Simulation summary

According to LAK on r2SCAN geometries, a Zn atom (bonded to 4 O; to 5 O without the defect; 3.50 Å from the defect) at an O vacancy holding two H (charge 0; as two H on metals; the missing O was bonded to 1 In, 1 Ga and 1 Zn; nearest metals Zn at 2.1 Å, In at 2.1 Å, Zn at 2.7 Å, Ga at 3.0 Å and Ga at 3.1 Å) in InGaZnO4 (amorphous, quench rate = 3 K/ps) (remark: such values missed their lab check; a learned potential made the glass) has a ⁶⁷Zn quadrupolar coupling constant C_Q of 13.5 MHz.